Simulation summary

compound & space group & method & result \\
\hline
Sr4Ca4Co5Fe3O24 & P1 & DFT-r2SCAN & equilibrium crystal shape (ECS) elongation 1.09; Wulff shape flatness 1.01; relative area of the most exposed facet family in the Wulff construction 19 %; Wulff-shape surface energy Σγ_hkl A$_{hkl}$/ΣA_hkl 1.01 J m-2; formation energy at a particle size of 5 nm -1.986 eV/atom \\
Ge$_7$P$_6$Zn$_3$ & P$\bar{4}$m2 & DFT-r2SCAN & equilibrium crystal shape (ECS) elongation 1; Wulff shape flatness 1.07; relative area of the most exposed facet family in the Wulff construction 47 %; Wulff-shape surface energy Σγ_hkl A$_{hkl}$/ΣA_hkl 0.92 J m-2; formation energy at a particle size of 5 nm -0.031 eV/atom; sphericity (Wulff construction) 0.95 \\
Bi6MoO12 & R-3 & DFT-r2SCAN & equilibrium crystal shape (ECS) elongation 1.74; Wulff shape flatness 1; relative area of the most exposed facet family in the Wulff construction 44 %; Wulff-shape surface energy Σγ_hkl A$_{hkl}$/ΣA_hkl 0.33 J m-2; formation energy at a particle size of 5 nm -1.433 eV/atom; sphericity (Wulff construction) 0.89 \\
BiSb & R3m & r2SCAN+D4 & equilibrium crystal shape (ECS) elongation 1 \\